Computed values

## AlBi2FeO6 [C2/m], at 2 GPa
PBEsol results
atomic volume: 10.9 Å^3/atom